First-principles data

With DFT (r2SCAN), we obtain for an In atom (bonded to 6 O; 3.08 Å from the defect) at interstitial H (charge +1; as a hydroxyl; nearest metals Ga at 2.4 Å, Zn at 2.5 Å, Zn at 2.7 Å, Zn at 2.8 Å and Ga at 2.9 Å) in glassy InGaZnO4 (remark: not checked against measurements; a learned potential made the glass; includes a lasting rearrangement of the glass; without the cell's charged background, about 0.2 eV higher per unit of positive charge; with the core hole its sign may differ) an initial-state In 1s core-level binding energy shift relative to the In average in the defect-free film of 0.06 eV and a ΔE_B(In 1s, initial state) with respect to the same site in the defect-free cell of -0.13 eV. With LAK on r2SCAN geometries, we obtain for an O atom (bonded to 3 In and 1 Zn; 2.52 Å from the defect) at an O vacancy (charge 0; the missing O was bonded to 4 In; nearest metals In at 2.0 Å, In at 2.1 Å, In at 2.3 Å, In at 2.4 Å and In at 3.5 Å) in amorphous indium-zinc oxide (5:1 In:Zn) (remark: such values missed their lab check; a learned potential made the glass; it may ionize in a larger cell) a nuclear quadrupole coupling constant C_Q of ¹⁷O of 2.03 MHz. With DFT (r2SCAN), we obtain for Ca on Ga's site in wurtzite GaN (space group P63mc) an unpaired electron count at charge 0 of 1 and an unpaired electron count at charge -1 of 0.0. With r2SCAN on r2SCAN+rVV10 geometries, we obtain for intact adsorbed BuSH on bare Si(100) in the p(2×2) buckled-dimer reconstruction (coverage 0.85 per nm²) a vacuum level with the adsorbate relative to that of the adsorbate-free surface of -0.86 eV. With PBEsol on HSE06 geometries, we obtain for interstitial Si in β-Si3N4 (space group P63/m) (charge +3, spin 1/2, about Cs symmetry) a total nitrogen spin population of 0.44 electrons and a total silicon spin population of 0.56 electrons. Calculations on benzene adsorbed on amorphous SiO2 with 4.1 Si-CH3 per nm² (coverage 0.69 per nm², intact) with r2SCAN+rVV10 (remark: one small patch, and a learned potential made the glass) yield a Bader charge on the adsorbate (net, positive for electron loss) of 0.03 e and an E_vac(after adsorption) − E_vac(before adsorption) of 0.01 eV. With transition-state theory on r2SCAN+rVV10, we obtain for MoO2Cl2 adsorbed on a full inhibitor layer of ethanol (bound by EtOH → C2H5O* + ½ H2; 5.9 per nm²) on clean (110) facet of Mo (1.54 nm² cell) (remark: not checked against measurements; it binds more strongly between the inhibitors; the adsorbed precursor is ionized, so this holds only at about one per cell; with estimated vibrations) an Arrhenius activation energy for molecular desorption (400 °C) of 1.10 eV, a log₁₀ of the Arrhenius prefactor for desorption of the intact molecule, in s⁻¹, at 400 °C of 16.4, a common logarithm of k_des in s⁻¹ for the molecularly adsorbed species leaving intact at 250 °C of 5.8, a common logarithm of k_des in s⁻¹ for the molecularly adsorbed species leaving intact at 400 °C of 8.2 and a common logarithm of k_des in s⁻¹ for the molecularly adsorbed species leaving intact at 550 °C of 9.7. With harmonic transition-state theory on optB88-vdW//rev-vdW-DF2, we obtain for the reaction CH* → C* + H* on Al-terminated θ-CuAl2(001) (remark: the same calculation in rev-vdW-DF2 missed its lab check on barriers) a decadic logarithm of the forward rate coefficient in s⁻¹ at 200 °C of -8.4, a decadic logarithm of the forward rate coefficient in s⁻¹ at 300 °C of -4.6, a decadic logarithm of the forward rate coefficient in s⁻¹ at 400 °C of -1.9 and a 300 °C reverse rate constant per site at unit coverages, log10(k/s⁻¹) of 3.5. Calculations on the gas-phase ion-pair formation e⁻ + SiH(OMe) → Si(OMe)⁺ + H⁻ + e⁻ with CCSD(T)//ωB97X-D3(BJ) (remark: not checked against measurements) yield a reaction threshold energy from thermochemistry at 0 K of 8.67 eV. Calculations on the reaction Ru(dmbd)(CO)3* → Ru(CH3C(CH)C(CH2)CH3)(CO)3* + H* on Ru(0001) precovered with 7.5 O per nm² (1.59 nm² cell, dmbd: 2,3-dimethylbutadiene) with harmonic transition-state theory on r2SCAN+rVV10//rev-vdW-DF2 (remark: the same calculation in rev-vdW-DF2 missed its lab check on clean surfaces' barriers; may be too fast, as any rise to the separated fragments isn't counted) yield a log10 of the reactive uptake coefficient at 300 °C, excluding site blocking by the layer of 0.0. With r2SCAN with HSE06 band edges, we obtain for fluorine at an interstitial site in ordered Hf0.5Zr0.5O2 (space group P21) (an ordered alloy) (remark: a lower state may be missing; the guest may have taken a host atom's site; the carriers may be the host's own; a charge may not be stable; the host's gap may be too narrow; the carriers probably lie mostly on the host's atoms) an E(+1/+2) - E_VBM of 0.60 eV and an E_CBM - E(+1/+2) of 5.11 eV. With hybrid DFT (HSE06), we obtain for silicon substituting for aluminum in wurtzite aluminium nitride (charge 0, spin 1/2, about Cs symmetry, nucleus: Al with 4 N at 1.88 to 1.90 Å, 3.15 Å from the atom with the most spin) (remark: this charge is never the stable one; the isotropic part lacks core polarization) a ²⁷Al isotropic hyperfine coupling constant of 69.7 MHz and a ²⁷Al anisotropic hyperfine constant b (A∥ = a + 2b) of 2.53 MHz. With transition-state theory on ωB97M-V//r2SCAN+rVV10, we obtain for benzenethiol adsorbed on amorphous Al2O3 with 7.2 OH per nm² (1.11 nm² cell, gas at 10 Pa) (remark: not checked against measurements; one patch of a glass that a learned potential made; the slab has a lower form) a log₁₀ of the equilibrium fractional surface coverage of the undissociated molecule at 250 °C, reactions excluded of -3.4. With r2SCAN+rVV10, we obtain for the ligand transfer F* + Sn(acac)2 → acac* + SnF(acac), which hands acac to a top Hf atom (originally bonded to 5 F and 3 O) on surface-fluorinated monoclinic HfO2(-111) (F coverage: 18.3 atoms/nm²) (1.31 nm² cell) (remark: this method missed its lab check on barriers; a lower path may exist; the starting site has a lower form; the surface is metastable, as it has a lower form) an overall barrier including desorption (largest rise from any state to a later one) of 1.24 eV. With rev-vdW-DF2//r2SCAN+rVV10, we obtain for the removal of one surface atom as GaF3(g) on hydroxylated β-Ga2O3(010), with 5.8 terminal OH and 5.8 bridging OH per nm², after adsorbing 4.4 HF per nm² (1.37 nm² cell) (remark: not checked against measurements; an upper bound) an E_rem, lowest value among the sites found, any ligands sourced from the surface of 5.38 eV. With PBEsol on r2SCAN geometries, we obtain for germanium diffusing interstitially in moly disilicide (MoSi2) (space group I4/mmm) (remark: not checked against measurements; may not be converged with the cell's size; a lower, disordered structure isn't counted) an E_sol of Ge at the highest saddle point (μ_Ge = E_bulk) of 6.66 eV. With scalar-relativistic ωB97M-V, we obtain for an isolated pair of neutral He and Os atoms (lowest electronic state found, relative to the separate atoms) (remark: not checked against measurements) a potential energy of interaction with the atoms 0.35 Å apart of 688.2 eV, a potential energy of interaction with the atoms 0.4 Å apart of 485.8 eV, a potential energy of interaction with the atoms 0.45 Å apart of 349.2 eV and a potential energy of interaction with the atoms 0.5 Å apart of 254.9 eV. With DFT (r2SCAN), we obtain for an H atom (of a hydroxyl; nearest O at 1.011 and 1.54 Å; its O has Zn at 2.00 Å (which has 4 O), In at 2.18 Å (6 O), In at 2.26 Å (6 O)) at interstitial H (charge +1; as a hydroxyl; nearest metals Zn at 2.3 Å, In at 2.6 Å, In at 2.7 Å, In at 2.8 Å and In at 2.8 Å) in amorphous indium-zinc oxide (2:1 In:Zn) (remark: such values missed their lab check, which had only other elements; a learned potential made the glass) a C_Q(²H) of 0.166 MHz and a quadrupolar asymmetry parameter η_Q of 0.09. Calculations on titanium at an interstitial site in aluminium antimonide (AlSb) (space group F-43m) with hybrid DFT (HSE06) yield a nearest-neighbour distance d_NN of Ti (neighbour: Al), charge +2 of 2.79 Å and a nearest-neighbour distance d_NN of Ti (neighbour: Al), charge +1 of 2.75 Å. With LAK with a full core hole on r2SCAN geometries, we obtain for an O atom (neighbours Zn at 1.92 Å (which has 4 O), Zn at 1.94 Å (4 O), In at 2.01 Å (4 O); 3.12 Å from the defect) at an O vacancy (charge +2; the missing O was bonded to 3 In; nearest metals In at 2.5 Å, In at 2.5 Å, In at 2.5 Å, In at 3.3 Å and Zn at 3.4 Å) in amorphous indium gallium zinc oxide with an atomic ratio of In:Ga:Zn = 2:1:2 (1 eV broadening, energy scale calibrated to ZnO's measured peak) (remark: not checked against measurements; a learned potential made the glass; includes a lasting rearrangement of the glass) a cross section at the 1st of 3 maxima in the O K-edge NEXAFS spectrum of 0.33 Mb, a σ_peak (O K-edge, 2nd of 3 peaks) of 0.87 Mb and an O K-edge XANES intensity at the top of peak 3 of 3 (as a cross section) of 0.38 Mb. With LC-ωPBE-D3(BJ)/SMD//B3LYP-D4, we obtain for the aqueous SiF2O(SiH2O) + HF ring-opening reaction (Si–O scission at SiF2-O, cluster model of strained SiO2) (3 further explicit waters, etchant at 1 mol/L, associative path) (remark: this method missed its lab check; no saddle was found, so a constrained structure stands in for it) a ΔG‡(TS1) relative to separated reactants (Si–O formation + 2 H transfers, 25 °C) of 34.4 kJ/mol. Calculations on manganese substituting for lanthanum in hexagonal lanthanum(III) oxide (net spin 3 μB at charge +1 and 4 μB at charge 0, in a metastable form at charge 0) with HISS + one-dimensional multiphonon theory with HSE06 coupling (remark: one charge is never the lowest (negative U); the host also self-traps holes; from an extrapolated curve; such values missed their lab check badly, and real capture can be far faster) yield a hole capture cross-section σ_p at room temperature via direct multiphonon emission, defect charge q = 0 before capture of 1.1e-15 cm². With r2SCAN+rVV10//rev-vdW-DF2, we obtain for *TiI2 → *TiI + *I on C54-TiSi2(111) (Si-terminated) (remark: this method puts whole depositions too far uphill) a reaction energy at infinite separation of the adsorbed species of 0.15 eV. Calculations on a surface Al atom (bonded to 6 Ru and 3 Al, and to O of the adsorbate; 0.1 Å above the adsorbate-free surface's top heavy atom) beside intact adsorbed EtCOOH on bare RuAl(110) (coverage 1.00 per nm²) with r2SCAN ΔSCF on r2SCAN+rVV10 geometries (remark: its lab check passed, but had no case like this) yield an Al 2p3/2 CLS relative to the substrate component of 0.67 eV, an Al 2p3/2 CLS in the initial-state approximation, relative to the substrate peak of 0.74 eV and an Al 2p3/2 core-level shift from the substrate line (final-state part only) of -0.07 eV. Calculations on thermal ALD of Ni2Si on Ni-terminated δ-Ni2Si(100) (axes b < a < c) from Ni(Me-amd)2, then SiH3Cl (doses: 10 Pa for 2 s then 100 Pa for 10 s, with 5 s purges, Me-amd: N,N'-dimethylacetamidinate) with a mean-field microkinetic model on RPBE//rev-vdW-DF2 (worse than guessing on published processes) (remark: this model missed its lab check; growth from the precursor alone may be false; the precursor already loosens a ligand as it lands; the model has no sink for the precursor's carbon, so any that stays limits growth; saturation is unsure, as dense layers rebuild the surface; unlimited, CVD-like growth from an endless supply of gas, off the film's composition) yield a net growth per cycle of nickel at a deposition temperature of 100 °C of 1900 atoms/nm², a net growth per cycle of silicon at a deposition temperature of 100 °C of 4.2 atoms/nm², a net growth per cycle of nickel at a deposition temperature of 200 °C of 160000 atoms/nm², a net growth per cycle of silicon at a deposition temperature of 200 °C of 18000 atoms/nm², a net growth per cycle of nickel at a deposition temperature of 300 °C of 140000 atoms/nm² and a net growth per cycle of silicon at a deposition temperature of 300 °C of 290000 atoms/nm². Calculations on the reaction Ge-S + HF → Ge-F + H-S of one molecule with one Ge-S bond in amorphous GeS2 (at one 2.25 Å bond picked for a low transition state, with the attacked Ge bonded to 4 S, and the leaving S to 2 Ge at an angle of 104° to the bond) with transition-state theory on r2SCAN+rVV10 (remark: not checked against measurements; a learned potential made the glass; other bonds change too; the highest of 2 saddles; rough, as the saddle's unstable mode wasn't resolved; includes a lasting rearrangement of the glass; a higher saddle may lie on the way; no tunnelling or back reaction) yield a lg r at 400 °C (reaction frequency r per bond in s⁻¹, gas uptake equilibrated at 1 bar) of 6.0 and a lg r at 900 °C (reaction frequency r per bond in s⁻¹, gas uptake equilibrated at 1 bar) of 6.3. Calculations on the F–Rh pair (neutral atoms, isolated) (lowest electronic state found, head-on collision, by centre-of-mass energy) with scalar-relativistic Hartree-Fock (remark: not checked against measurements) yield a distance of closest approach r_0 at E = 1000 eV of 0.4652 Å and a distance of closest approach r_0 at E = 3000 eV of 0.3037 Å. Calculations on Y on Ge's site in zinc-blende GeSi (space group F-43m) with DFT (r2SCAN) yield an yttrium Bader net charge at a total defect charge of 0 of 1.65 e and an yttrium Bader net charge at a total defect charge of -1 of 1.66 e. With r2SCAN on r2SCAN+rVV10 geometries, we obtain for a surface Ir atom (bonded to 9 Ir, and to N of the adsorbate; 0.2 Å above the adsorbate-free surface's top heavy atom; one of 2 alike) beside intact adsorbed Hf(NMe2)4 on uncovered (111) face of iridium (coverage 0.98 per nm²) a Bader charge on Ir in the ground state of 0.13 e and a q_Bader(Ir) with the core hole (hole charge included) of -0.03 e. Calculations on an O atom (bonded to 1 In and 3 Zn; 3.12 Å from the defect) (the higher in coupling of 2 such) at an O vacancy (charge 0; the missing O was bonded to 3 In; nearest metals In at 1.8 Å, In at 1.9 Å, In at 2.3 Å, Zn at 3.1 Å and Zn at 3.2 Å) in amorphous indium-zinc oxide (1:5 In:Zn) with HSE06 on r2SCAN geometries (remark: such values missed their lab check; a learned potential made the glass; the sign means little, as η is near 1) yield a nuclear quadrupole coupling constant C_Q of ¹⁷O of 2.64 MHz. With scalar-relativistic PBE0, we obtain for the P–I pair (neutral atoms, isolated) (lowest electronic state found, relative to the separate atoms) (remark: not checked against measurements) a potential energy of interaction with the atoms 1.2 Å apart of 67.84 eV, a potential energy of interaction with the atoms 1.3 Å apart of 45.86 eV, a potential energy of interaction with the atoms 1.4 Å apart of 30.15 eV, a potential energy of interaction with the atoms 1.5 Å apart of 19.07 eV, a potential energy of interaction with the atoms 1.6 Å apart of 11.41 eV and a potential energy of interaction with the atoms 1.8 Å apart of 2.712 eV. With transition-state theory on rev-vdW-DF2//r2SCAN+rVV10, we obtain for the reaction HfCp2Me2 → Hf(C5H5)2Me* + Me* (HfCp2Me2 = bis(cyclopentadienyl)dimethylhafnium) at a full inhibitor layer of trimethoxy(propyl)silane (bound by Si(nPr)(OMe)3 → SiC5H13O2* + CH2O* + ½ H2; 2.0 per nm²) on clean (110) facet of W (1.48 nm² cell, gas at 10 Pa) (remark: not checked against measurements; an unconfirmed saddle; the inhibitors move aside, over an unknown barrier; with estimated vibrations) an Arrhenius parameter E_a for the rate constant from the adsorbed state at 250 °C of 1.59 eV, a log k (base 10, k in s⁻¹) for the surface reaction from the adsorbed state at 250 °C of -5.3 and a lg(r_f / s⁻¹) per site, reverse reaction excluded, T = 250 °C of -13.2.